Simulation summary

- manganese gallium silicide (MnGa2Si3) (space group P-4m2): r2SCAN meta-GGA (remark: the magnetic order is undecided) net magnetization 0.1 μB per atom
- chalcopyrite ZnGeSb2 (space group I-42d): HSEsol net magnetization 0.0 μB per atom
- calcium zirconium oxide (Ca13Zr6O18) (space group R-3): r2SCAN meta-GGA net magnetization 0.0 μB per atom
- copper zinc germanide (Cu2ZnGe2) (space group I41/amd): r2SCAN meta-GGA net magnetization 0.0 μB per atom
- lanthanum chromium arsenide (LaCr3As3) (space group R3m): r2SCAN+rVV10 net magnetization 0.4 μB per atom
- indium iridium oxide (InIrO) (space group P21/c): r2SCAN meta-GGA net magnetization 0.0 μB per atom
- KZn2Po2 (space group C2/m): r2SCAN meta-GGA net magnetization 0.0 μB per atom
- Ba2Ge2Bi (space group Fmmm): r2SCAN meta-GGA net magnetization 0.0 μB per atom